TiVGe (I4/mmm) was studied in DFT (r2SCAN), where its ρ0λ along c equals 15.37 10⁻¹⁶ Ω m².
trigonal LaScPt2Ge2 (No. 164) was studied in hybrid DFT (HSE06), where its E_f equals -1.28 eV per atom.
Within PET-OMAD-S+D3(BJ) (machine-learned potential), Rb2InGaH4 (Amm2) is found to have a Hill-averaged shear modulus GH of 9.60 GPa, a Young's modulus E in the Hill approximation of 24.58 GPa, a νH of 0.280, a vL (polycrystal) of 2.887 km/s, an aggregate shear-wave velocity VS of 1.595 km/s and a Debye temperature derived from elastic moduli of 195.7 K.
trigonal Na2La2SSe3 (No. 156) was studied in DFT-PBEsol, where its bulk modulus B0 equals 37 GPa.
orthorhombic Si4GeSn3 (No. 25) (+0.8% biaxial strain in the (010) plane) was studied in DFT (r2SCAN), where its calculated energy band gap equals 0.00 eV.
monoclinic SnGeSe4 (No. 5) (-1% uniaxial strain along [100]) was studied in PET-OMat-S (machine-learned potential), where its cell volume per atom equals 32.1 Å^3/atom.
Within PET-OMAD-S (machine-learned potential), hexagonal CuAgBi (No. 186) (on the lattice of CuInBi) (remark: without LO-TO splitting) is found to have a highest phonon wavenumber at q = 0 (without LO–TO splitting) of 175 cm⁻¹.
tetragonal CsLiSe (No. 129) was studied in rSCAN (remark: doubtful), where its electron effective mass m* equals 0.66 m0.